{"compound": "wet-etch step in which aqueous F⁻ breaks the Si-O bond of the SiO₂ cluster model SiF₃-OSi(OH)₃", "system": "3 extra explicit H2O, [etchant] = 1 M, associative pathway", "method": "ωB97M-V/C-PCM//B3LYP-D4", "remark": "this method missed its lab check", "Gibbs energy change ΔG for forming the prereaction complex from the separated reactants at 25 °C [kJ mol⁻¹]": 6.2, "relative Gibbs energy of intermediate 1 (adduct, 25 °C, separated reactants = 0) [kJ mol⁻¹]": -47.9, "free energy of the second transition state (formation of the Si–O bond) relative to the isolated reactants at 25 °C [kJ mol⁻¹]": -23.3, "second-intermediate free energy referenced to the free reactants (adduct, 25 °C) [kJ mol⁻¹]": -37.0, "ΔG‡ of TS3 (step with 3 H transfers) with respect to the separated reactants at 25 °C [kJ mol⁻¹]": 1.3, "Int3 adduct free energy vs. free reactants (25 °C) [kJ mol⁻¹]": -17.9}
{"compound": "reaction NH* + O* → OH* + N* on Si-terminated C49-TiSi2(021) (axes a < c < b)", "method": "optB88-vdW//rev-vdW-DF2", "remark": "the same calculation in rev-vdW-DF2 missed its lab check; the barrier may be too low, as DFT didn't follow the whole path", "reaction barrier referenced to the separately adsorbed reactants [eV]": 1.20}
{"compound": "amorphous In-Ga-Zn oxide (In:Ga:Zn = 10:1:1)", "system": "In atom (bonded to 5 O; 2.60 Å from the defect) at interstitial H (charge -1; as a hydroxyl; nearest metals Zn at 2.3 Å, Ga at 2.4 Å, In at 2.6 Å, In at 2.6 Å and In at 2.9 Å)", "method": "r²SCAN", "remark": "not checked against measurements; a learned potential made the glass; it may ionize in a larger cell; metals trap two of the electrons, and in HSE06 such forms are almost never as stable as charge +1; includes a lasting rearrangement of the glass; without the cell's charged background, about 0.2 eV higher per unit of positive charge; with the core hole its sign may differ", "initial-state contribution to the In 1s binding energy shift from the average over In atoms in the defect-free film [eV]": 0.01, "In 1s binding energy shift in the initial-state approximation, relative to the same atom without the defect [eV]": 0.04}
{"compound": "clean (110) facet of W", "system": "reaction [C5H7O2]* + Ru(tmm)(CO)3 → [C5H7O2]Ru(tmm)(CO)2* + CO (Ru(tmm)(CO)3 = tricarbonyl(trimethylenemethane)ruthenium) at a full inhibitor layer of acetylacetone (enol) (bound by Hacac → C5H7O2* + ½ H2; 2.7 per nm²), 1.48 nm² surface unit cell, gas-phase pressure of 10 Pa", "method": "transition-state theory on rev-vdW-DF2//r2SCAN+rVV10", "remark": "not checked against measurements; with estimated vibrations", "Ea for desorption of the gaseous product (Arrhenius, 250 °C) [eV]": 1.79, "log10 of the first-order rate constant for desorption of the gaseous product in s⁻¹ at 250 °C": 0.0}
{"compound": "rearranged OH-terminated amorphous Al₂O₃ with 1.8 OH/nm² replaced by Cl", "system": "1.11 nm^2 surface supercell", "method": "r2SCAN+rVV10", "remark": "a rebuilt layer, which a real surface needn't reach; one patch of a glass that a learned potential made", "energy of the highest occupied electronic state in the slab's upper half, with the vacuum level at zero [eV]": -7.32, "conduction band minimum of the slab's upper half relative to vacuum [eV]": -2.35}
{"compound": "vapor-phase elimination of atomic F from C₂F₃I to give CFICF", "system": "parent molecule: trifluoroiodoethylene", "method": "CCSD(T)//ωB97X-D3(BJ)", "remark": "not checked against measurements", "dissociation energy at 0 K [eV]": 5.35}
{"compound": "m-phase Hf₀.₅Zr₀.₅O₂ (P21/c) containing indium at 12.5% and tantalum at 12.5% of all cations", "system": "fully relaxed Hf₁₂Zr₁₂In₄Ta₄O₆₄ supercell, one special quasi-random structure", "method": "HSE06", "remark": "not checked against measurements", "calculated energy gap (counting any defect levels) [eV]": 5.01}
{"compound": "amorphous InGaZnO₄ quenched at 3 K/ps", "system": "O atom (bonded to 1 In and 3 Zn; 3.50 Å from the defect) at an O vacancy (charge 0; the missing O was bonded to 1 In, 1 Ga and 2 Zn; nearest metals Ga at 1.7 Å, Zn at 1.7 Å, In at 2.6 Å, Zn at 2.8 Å and Ga at 3.7 Å)", "method": "r²SCAN", "remark": "such values missed their lab check; a learned potential made the glass", "¹⁷O quadrupolar coupling constant C_Q [MHz]": 2.49, "EFG asymmetry parameter η": 0.77}
{"compound": "zincite (zinc(II) oxide)", "system": "vacant Zn lattice site, defect charge -2, concentration 1e20 cm⁻³, carrier-phonon scattering not included", "method": "PBEsol (partly with r2SCAN force constants) + T-matrix and Boltzmann transport", "remark": "the same calculation in r2SCAN missed its lab check on dopants that give free carriers; the defect's scattering is probably a little low; a lower structure may have been missed; this charge state may not be the stable one; rough, as an atom is too loosely held to be harmonic", "average rate of phonon scattering by defects at 1.5 THz [ns⁻¹]": 37, "average rate of phonon scattering by defects at 2 THz [ns⁻¹]": 44, "average rate of phonon scattering by defects at 3 THz [ns⁻¹]": 84, "average rate of phonon scattering by defects at 4 THz [ns⁻¹]": 83}
{"compound": "a-Si₃N₄ slab terminated by NH₂ (4.3 nm⁻²) and NH (4.3 nm⁻²)", "system": "reaction [C6H5S]* + MoO2Cl2 → Cl* + [C6H5S]MoO2Cl at a full inhibitor layer of benzenethiol (bound by PhSH + NH2* → C6H5S* + NH3; 3.4 per nm²), less one molecule per cell,, simulation cell cross-section 1.16 nm²", "method": "r2SCAN+rVV10", "remark": "not checked against measurements; its edge-sharing tetrahedra may be unusually reactive; one patch of a glass that a learned potential made; the slab has a lower form", "transition-state energy relative to the separated reactants [eV]": 1.10, "activation barrier relative to the adsorbed state [eV]": 2.13, "ΔE_rxn (separated reactants → adsorbed products) [eV]": -0.77, "ΔE, separated reactants → separated products [eV]": 0.08}
{"compound": "the reaction B2* → 2 B* on Si-terminated MnP-type RhSi(011) (axes b < a < c)", "method": "harmonic transition-state theory on r2SCAN+rVV10//rev-vdW-DF2", "remark": "the same calculation in rev-vdW-DF2 missed its lab check on barriers; the saddle has no imaginary mode on a rigid slab", "log10(k1/s⁻¹), forward step, T = 200 °C": -0.5, "log10(k1/s⁻¹), forward step, T = 300 °C": 1.9, "log10(k1/s⁻¹), forward step, T = 400 °C": 3.6, "common logarithm of the rate constant of the back reaction in s⁻¹ per site, at 300 °C and unit coverages": 8.1}
{"compound": "L12 Mg₃In", "space_group": "Pm3̄m", "method": "PBEsol + Boltzmann transport with electron-phonon scattering", "remark": "the same calculation in r2SCAN missed its lab check on Hall coefficients for a constant mean free path; may not be converged; the functionals disagree on the Hall coefficient's sign", "normal Hall coefficient at 295 K (low field, negative for n-type conduction) [×10⁻¹⁰ m³/C]": 0.021}
{"compound": "gas-phase dissociative electron attachment e⁻ + CoCp(PH3) → Co(PH3) + Cp⁻", "method": "PBE0-D3(BJ)//ωB97X-D3(BJ)", "remark": "not checked against measurements; a ground state's spin is unsure", "thermochemical threshold at 0 K [eV]": 2.06}
{"compound": "amorphous Ta₂O₅ with a surface OH density of 4.7 nm⁻²", "system": "band of the Ta-O stretch of OH bonded to Ta (the higher in wavenumber of 2 such; 3 modes per cell), supercell cross-section 1.3 nm²", "method": "r2SCAN+rVV10", "remark": "such values missed their lab check in r2SCAN+rVV10; one small patch, and a learned potential made the glass", "intensity-weighted harmonic frequency ΣI_iω_i/ΣI_i [cm-1]": 703, "harmonic wavenumber after deuteration (H → D) [cm-1]": 692}
{"compound": "MgF₂ surface with (110) orientation", "system": "reaction Mg(CH3)* + F* → Mg vacancy + MgF(CH3)(g) at a top Mg atom (originally bonded to 5 F), 1.58 nm^2 surface supercell", "method": "HSE06-D3(BJ)//r2SCAN+rVV10", "remark": "not checked against measurements; a state may be metastable", "E_des of the etch product [eV]": 4.45}
{"compound": "gaseous SnMe2F", "system": "name: fluorodimethyltin", "method": "ωB97M-V//ωB97X-D3(BJ)", "root-mean-square (RMS) radius of the orbital from which the electron is removed in vertical ionization [Å]": 1.9}